First-principles data

Compound; Symmetry; Case; Functional; Remark; Result
α-cristobalite SiO2(101) slab with single (Q3) silanols at a coverage of 4.9 nm⁻²; -; "Zr atom (in C6H17N3Zr; bonded to 3 N and C, and to 2 O of the surface) of the adsorbed product of the step O-Zr(NMe2)3* + O → O-Zr(NMe2)2(NMeCH2)* + OH (earlier: Zr(NMe2)4 binds at O-H and loses NMe2 as HNMe2), 0.61 nm⁻² coverage"; HSE06 ΔSCF on r²SCAN+rVV10 geometries; "not checked against measurements; the product may have lower forms; less sure for a transition metal in a compound"; zirconium 3d5/2 core-level binding energy shift relative to Zr with 4 N neighbours in gaseous Zr(NMe2)4 0.74 eV
CH2CNH adsorbed on Ni/Si-terminated NiSi(010) (axes b < a < c); -; -; rev-vdW-DF2; -; "ΔE_ZPE upon adsorption 0.1 eV; Bader charge on the adsorbate (net) -1.39 e; adsorbate-induced work function change, one adsorbate per 1.16 nm² -0.44 eV; top harmonic vibrational frequency of the adsorbed species 3407 cm⁻¹"
N_2O≡Si• dangling bond with added Br, near the Si4O5N2/Si(001) interface; -; z = 1.9 Å into amorphous Si4O5N2, with z = 0 at interface 1; HSE06 hybrid DFT; "one site in one model; the site was built around H, so may be tight; a lower structure may be missing; not checked against measurements"; "energy change on passivation, with atoms exchanged with Br2 molecules and the Fermi level at the centre of the silicon band gap (negative if energy is released) -1.86 eV; passivation energy with HBr, releasing 1/2 H2 (negative if exothermic, Fermi level at Si midgap) -1.31 eV"
ordered Hf0.5Zr0.5O2; Pc; Sc-F pair (ScHf–FO), polar orthorhombic phase, Hf and Zr in alternate (001) planes, charge -1, spin 1/2, on the O site with 2 Hf and 1 Zr at a mean 2.11 Å, about C1 symmetry, nucleus: Zr with 7 O at 2.06 to 2.26 Å, 3.52 Å from the atom with the most spin; DD-PBE0 on HSE06 geometries; -; integrated spin magnetization in the atom's Voronoi volume 0.022 electrons
bare monoclinic HfO2(-111); -; C atom (bonded to 2 F and C, and to O of the surface) of intact adsorbed hexafluorobutadiene, coverage 0.76 per nm²; PBEsol ΔSCF on r²SCAN+rVV10 geometries; "not checked against measurements; at best metastable, as a reacted form is lower"; C 1s binding energy shift relative to C bonded to 2 F and C in gas-phase C4F6 0.26 eV
4H-SiC(11-20) with 22.4 O per nm² adsorbed onto the initially bare surface; -; removal of one surface atom as CO2(g), lateral cell area of 1.07 nm²; RPBE//r²SCAN+rVV10; "not checked against measurements; a lower structure may exist; a rebuilt layer, which a real surface needn't reach; an upper bound"; removal energy at the easiest site found, with any ligands taken from the surface 0.11 eV
zincite (ZnO); -; Li-Ag pair (Li_i–Ag_Zn), lowest-energy configuration for each charge state; HSE06 hybrid DFT; not checked against measurements; "Fermi level above E_V at which the stable charge state changes between +1 and 0, for a hydrostatic volume change of -1.5% 0.634 eV; Fermi level above E_V at which the stable charge state changes between +1 and 0, for a hydrostatic volume change of +1.5% 0.636 eV; CTL (+1/0) referenced to the valence band edge, -2% in-plane biaxial strain on (001) 0.636 eV; CTL (+1/0) referenced to the valence band edge, +2% in-plane biaxial strain on (001) 0.622 eV; thermodynamic transition level (+1/0) relative to the valence band maximum, uniaxial stress along [100] giving -1% strain, energetically preferred orientation 0.626 eV; thermodynamic transition level (+1/0) relative to the valence band maximum, uniaxial stress along [100] giving +1% strain, energetically preferred orientation 0.629 eV"
Ta4PdCo2Se12; C2/m; r2SCAN-relaxed structure, b < a < c; LAK; "without dispersion, so weakly bound layers or chains may lie too far apart; its Fermi surface is small, so slight doping could change this greatly"; ρλ product (constant mean free path, from the direction-averaged conductivity) 177 ×10⁻¹⁶ Ω m²
m-WO3(001), clean surface; -; "etch step *OH + *OH → *O + H2O(g) (H2O forming from OH and a neighbouring OH; once the site has reacted with 2 HF), lateral cell area of 1.08 nm²"; rev-vdW-DF2//r²SCAN+rVV10; "not checked against measurements; other bonds change too; the initial surface may have a lower form"; reaction energy (to separated products), optimal site found 0.56 eV
gas-phase ligand-exchange reaction SiH2Br2 + BH3 → SiH3Br + BH2Br; -; -; ωB97M-V//ωB97X-D3(BJ); not checked against measurements; ΔH‡(298 K) relative to separated reactants on the singlet surface 40.2 kJ mol⁻¹
Si2N2O; Cmc21; F on O's site, net spin 0 μB at charge +1 and 1 μB at charge 0; DD-r²SCAN; one charge is never the lowest (negative U); "E(1+/0) - E_VBM 5.27 eV; E_CBM - E(1+/0) 2.78 eV"
zinc-blende GaAs; F-43m; vacancy-S pair (VGa–SAs), charge 0, spin 1, about Cs symmetry, nucleus: As with 3 Ga at 2.44 to 2.46 Å, with the most spin, mean of 2 alike; HSE06 hybrid DFT; "the ground state is unsure; the isotropic part lacks core polarization; in a test radical the isotropic part was over 25% off the all-electron value"; "isotropic part of the ⁷⁵As hyperfine interaction 199 MHz; ⁷⁵As dipolar hyperfine coupling A_dip (A∥ = A_iso + 2A_dip) 72.8 MHz"
amorphous Ga2O3; -; "O atom (bonded to 3 Ga; 2.23 Å from the defect) at an O vacancy (charge +2; the missing O was bonded to 3 Ga; nearest metals Ga at 2.2 Å, Ga at 2.5 Å, Ga at 2.5 Å, Ga at 3.0 Å and Ga at 3.6 Å)"; HSE06 on r²SCAN geometries; "such values missed their lab check; a learned potential made the glass"; ¹⁷O QCC (C_Q) 6.96 MHz
non-crystalline In-Zn oxide of metal composition In:Zn = 1:5; -; "Zn atom (bonded to 3 O; to 4 O without the defect; 1.78 Å from the defect) at an O vacancy (charge 0; the missing O was bonded to 4 Zn; nearest metals Zn at 1.6 Å, Zn at 1.8 Å, Zn at 1.8 Å, Zn at 2.2 Å and Zn at 2.7 Å)"; r2SCAN meta-GGA; "such values missed their lab check; a learned potential made the glass; it may ionize in a larger cell"; "C_Q (e²qQ/h) of ⁶⁷Zn 12.3 MHz; EFG asymmetry parameter η 0.84"
non-crystalline In-Ga oxide of metal composition In:Ga = 1:5; -; "O atom (bonded to 3 Ga; 3.04 Å from the defect) at an O vacancy holding one H (charge -1; as H on metal; the missing O was bonded to 1 In and 2 Ga; nearest metals Ga at 1.6 Å, In at 1.7 Å, Ga at 2.2 Å, Ga at 3.3 Å and In at 3.4 Å)"; HSE06 on r²SCAN geometries; "such values missed their lab check; a learned potential made the glass; metals trap two of the electrons, and in HSE06 such forms are almost never as stable as charge +1; includes a lasting rearrangement of the glass"; ¹⁷O QCC (C_Q) 5.56 MHz
germanium (110), monolayer hydrogen-terminated (one H per top Ge atom), after 4.4 H per nm² are replaced by chlorine; -; reaction H(surface) + 1/2 Cl2(g) → Cl(surface) + 1/2 H2(g), lateral cell area of 1.36 nm²; r²SCAN+rVV10; this method missed its lab check on metals; average reaction energy from zero to this coverage -1.65 eV